Nb$_2$MnCoSb$_2$ (R3m), uniaxial strain ∥ [11-20]: +3%, transverse dimensions constant | PBE | E$_{strain}$: 11.87 meV atom⁻¹ | σ$_{uniaxial}$ (tensile > 0): 7.057 GPa
AuCu$_3$Ge$_4$ (P2/m), +3% strain applied along the [100] axis | PBE | computed band gap E$_g$: 0.0 eV
GdAu$_2$ (P6/mmm), at 3 gigapascals | PBEsol | lattice parameter a: 4.674 angstrom | unit-cell edge length c: 3.238 angstrom | mass density: 14.94 g/cc | mean nearest-neighbour distance: 2.848 angstrom | average nearest-neighbor distance at the 14-coordinate Gd site: 3.160 angstrom
HfNbO4 (I41/a) | PBEsol (remark: doubtful: it includes the strain energy of another functional's geometry) | total-energy difference E − E_R-3m: -4.54 meV atom⁻¹
B$_3$AlN$_2$As$_2$ (P3m1), using the B$_3$AlN$_2$P$_2$ cell parameters | LDA | N(E) within ~0.2 eV of E$_F$: 0.034 states/eV per atom
hcp Ni (P6$_3$/mmc), (11-20)-layered antiferromagnetic order | PBEsol (remark: doubtful: the average over energy may be far from the value at the Fermi level itself, and can even change the other way) | N(E) within ~0.4 eV of E$_F$: 2.226 states/eV per atom
Zn3STe2 (C222), +2.4% biaxial strain in the (001) plane, other dimensions held | HSE06@PBE | computed minimum direct energy gap: 1.864 eV
orthorhombic CaCl$_2$ (Pnnm), (100) biaxial strain, ε = +2% | PBEsol | longest Cl bond length in the first coordination shell: 2.734 angstrom | strain component in the direction normal to (100): -2.405 %
wurtzite Si$_{0.5}$Ge$_{0.5}$, -2% strain applied along the [1-100] axis | Tersoff (force field) | E$_{strain}$: 3.899 meV atom⁻¹ | σ$_{uniaxial}$ (tensile > 0): -2.918 GPa
ordered Sn$_{0.1}$Si$_{0.4}$Ge$_{0.5}$ (I-4), +1% strain applied along the [100] axis | GFN1-xTB (tight binding) | computed minimum direct energy gap: 0.907 eV
SnNbMoSe$_6$ (P3m1), at 2 gigapascals | vdW-DF-cx | average volume per atom: 22 Å3/atom
Ge5SiN8 (R-3m) | WC | electron effective mass: 0.40 mₑ
CSi$_5$ (P3m1) | PBE | N(E) within ~0.2 eV of E$_F$: 0.101 states/eV per atom
Si (C2/m), uniaxial strain ∥ [100]: +3.6%, transverse dimensions constant | Tersoff (force field) | lowest ω$_{opt}$(Γ) (< 0 if imaginary): 103.2 cm⁻¹
PtPdAuIn (Pmm2), +1% biaxial strain in the (001) plane, other dimensions held | PET-OMat-S (machine-learned potential) | E$_{strain}$: 3.278 meV atom⁻¹ | ⟨σ$_∥$⟩ (tension positive): 2.966 GPa
NiRu (P4/mmm) | revPBE | lowest ω$_{opt}$(Γ) (< 0 if imaginary): 171.2 cm⁻¹
TaNbO$_5$ (P2/m), (100) biaxial strain, ε = -1% | r²SCAN | computed band gap E$_g$: 2.3 eV
CuO (P4$_2$/mmc), (001) biaxial strain, ε = +3% | PBE | N(E) within ~0.2 eV of E$_F$: 0.549 states/eV per atom | Fermi-surface average of v$_F$: 3.039 10⁵ m/s | E$_{strain}$: 9.947 meV atom⁻¹ | ⟨σ$_∥$⟩ (tension positive): 5.397 GPa
BN (P-6m2), (0001) biaxial strain, ε = +3% | r2SCAN+rVV10 | lowest ω$_{opt}$(Γ) (< 0 if imaginary): 58.11 cm⁻¹
HfSn$_3$S$_3$Se$_5$ (Pm), (001) biaxial strain, ε = -2.25% | vdW-DF-cx | computed band gap E$_g$: 0.0 eV
TiW$_2$VSi$_4$ (Pmm2) | PET-MAD-S 1.6 (machine-learned potential) (remark: doubtful: it relaxed to a cell whose proportions differ from the given one's by over 8%) | modulus of rigidity (Hill average): 82.44 GPa | polycrystalline Young's modulus (Hill): 211.9 GPa | ν (Hill average): 0.285 | longitudinal sound speed in the polycrystalline material: 5.806 km/s | polycrystalline transverse sound velocity: 3.184 km/s | elastic Debye temperature θ$_D$: 430.7 K
PtNiGe$_2$ (P2$_1$/m), (001) biaxial strain, ε = +0.5% | SCAN | average volume per atom: 15 Å3/atom
ordered Hf$_{0.5}$Ti$_{0.5}$O$_2$ (R-3m), using the HfZrO$_4$ cell parameters | PBEsol | mean nearest-neighbour distance: 2.158 angstrom | average nearest-neighbor distance at the 8-coordinate Ti site: 2.161 angstrom
Hf$_2$ZrNbO$_8$ (Pmm2), (001) biaxial strain, ε = +2% | PBE | average volume per atom: 12 Å3/atom